When RbKAgAs (P21/m) is calculated with HSE06, the mean Ag-site bond distance (CN = 2) is 2.546 Å.